DFT results

Within PBEsol, V3WRu2(0 1 0) (Cmmm) (19.1 Å film) is found to have a specific surface energy of 3.2 J/m2.